Calculated properties

Within DFT-HSE06, the (100) surface of SrNiSiN (P4/nmm) (5.6 Å film) is found to have a DOS within ~0.2 eV of EF of 0.316 states/eV per atom.
a (010)-oriented Pt2Y7Se2 surface (Imm2) (7.5 Å thick) was studied in r2SCAN+SOC (remark: doubtful: it includes the strain energy of another functional's geometry), where its surface formation energy equals 1.50 J/m^2.